{"compound": "C40 NbSi2(0001) surface", "system": "t_film = 4.4 Å", "method": "DFT (r2SCAN)", "DOS within ~0.2 eV of EF [states/eV per atom]": 0.494}
{"compound": "W3GeSi5", "space_group": "Fmm2", "method": "optB86b-vdW", "remark": "doubtful", "DOS within ~0.2 eV of EF [states/eV per atom]": 0.095}
{"compound": "HfMo2Si6", "space_group": "C222", "system": "(001) surface, 13.0 Å film", "method": "optB88-vdW", "DOS within ~0.2 eV of EF [states/eV per atom]": 0.394}
{"compound": "TiCrCN", "space_group": "R3m", "system": "(11-20) surface, 7.4 Å film", "method": "DFT (PBEsol)", "remark": "not the ground state", "DOS within ~0.2 eV of EF [states/eV per atom]": 0.601, "spin polarisation in the vicinity of the Fermi level [%]": 10.22, "maximum atom-resolved spin moment [μ_B]": 1.089}
{"compound": "Ta2Mo(001) surface", "space_group": "Fmmm", "system": "t_film = 20.4 Å", "method": "SCAN", "DOS within ~0.2 eV of EF [states/eV per atom]": 0.916}
{"compound": "RuRhAl2(110) surface", "space_group": "P4/mmm", "system": "t_film = 8.5 Å", "method": "DFT (PBE)", "DOS within ~0.2 eV of EF [states/eV per atom]": 0.688}
{"compound": "hexagonal close-packed Zr(0001) surface", "system": "t_film = 10.2 Å", "method": "DFT (PBEsol)", "DOS within ~0.2 eV of EF [states/eV per atom]": 1.559}
{"compound": "YCo2Ge2", "space_group": "I4/mmm", "system": "(100) surface, 5.9 Å film", "method": "DFT (PBEsol)", "DOS within ~0.2 eV of EF [states/eV per atom]": 0.889}
{"compound": "ordered Zr0.5Ti0.5N(11-20) surface", "space_group": "R-3m", "system": "t_film = 6.2 Å", "method": "DFT (PBEsol)", "remark": "doubtful", "DOS within ~0.2 eV of EF [states/eV per atom]": 0.509}
{"compound": "B2 RuAl(110) surface", "system": "t_film = 6.3 Å", "method": "WC", "DOS within ~0.2 eV of EF [states/eV per atom]": 0.949}
{"compound": "Fe2Co5(100) surface", "space_group": "C2/m", "system": "t_film = 8.1 Å", "method": "DFT (PBE)", "DOS within ~0.2 eV of EF [states/eV per atom]": 0.890, "spin polarisation in the vicinity of the Fermi level [%]": -63.10, "maximum atom-resolved spin moment [μ_B]": 2.833}
{"compound": "Li2MgSnGe2(11-20) surface", "space_group": "R3m", "system": "t_film = 9.0 Å", "method": "DFT (PBE)", "remark": "doubtful", "DOS within ~0.2 eV of EF [states/eV per atom]": 0.187}
{"compound": "PtCu2Al2", "space_group": "C2/m", "method": "DFT (PBE)", "DOS within ~0.2 eV of EF [states/eV per atom]": 0.300, "VRH shear modulus G [GPa]": 41.54, "isotropic Young's modulus in the Voigt–Reuss–Hill (VRH) scheme [GPa]": 113.8, "Hill-averaged Poisson ratio": 0.370, "longitudinal acoustic velocity (polycrystalline average) [km/s]": 4.700, "transverse wave speed cT in a polycrystalline solid [km/s]": 2.134}
{"compound": "ZrTiGe2", "space_group": "P-6m2", "system": "(11-20) surface, 5.9 Å film", "method": "DFT (PBE)", "DOS within ~0.2 eV of EF [states/eV per atom]": 0.704}
{"compound": "MgCuSe2", "space_group": "Pmn21", "system": "(100) surface, 8.0 Å film", "method": "DFT (PBEsol)", "DOS within ~0.2 eV of EF [states/eV per atom]": 0.565}
{"compound": "Ir3Rh(010) surface", "space_group": "C2/m", "system": "t_film = 5.4 Å", "method": "DFT (r2SCAN)", "DOS within ~0.2 eV of EF [states/eV per atom]": 1.794}
{"compound": "NiAgAl2(11-20) surface", "space_group": "R-3m", "system": "t_film = 8.4 Å", "method": "r²SCAN+rVV10", "DOS within ~0.2 eV of EF [states/eV per atom]": 0.491}
{"compound": "Mn2CoAu(110) surface", "space_group": "P4/mmm", "system": "t_film = 6.3 Å", "method": "DFT (PBE)", "remark": "not the ground state", "DOS within ~0.2 eV of EF [states/eV per atom]": 0.694, "spin polarisation in the vicinity of the Fermi level [%]": -30.52, "maximum atom-resolved spin moment [μ_B]": 3.709}
{"compound": "AuCuFe2Bi2", "space_group": "P-4m2", "system": "(001) surface, 15.2 Å film", "method": "DFT (PBEsol)", "DOS within ~0.2 eV of EF [states/eV per atom]": 1.050, "spin polarisation in the vicinity of the Fermi level [%]": -53.09, "maximum atom-resolved spin moment [μ_B]": 2.832}
{"compound": "ordered Ta0.25Nb0.75", "space_group": "Fm-3m", "method": "DFT (PBE)", "DOS within ~0.2 eV of EF [states/eV per atom]": 1.504, "average Fermi velocity [10⁵ m/s]": 5.226}
{"compound": "NaCl-type YBi(001) surface", "system": "t_film = 15.8 Å", "method": "DFT (PBEsol)", "DOS within ~0.2 eV of EF [states/eV per atom]": 0.146}
{"compound": "Cu2Al3(101) surface", "space_group": "I4/mmm", "system": "t_film = 10.9 Å", "method": "DFT (PBEsol)", "DOS within ~0.2 eV of EF [states/eV per atom]": 0.404}
{"compound": "ordered NiGe0.5Si0.5(010) surface", "space_group": "Pmc21", "system": "t_film = 17.2 Å", "method": "DFT (LDA)", "DOS within ~0.2 eV of EF [states/eV per atom]": 0.438}
{"compound": "CoSe(10-10) surface", "space_group": "P63/mmc", "system": "t_film = 6.2 Å", "method": "DFT (PBEsol)", "DOS within ~0.2 eV of EF [states/eV per atom]": 1.003}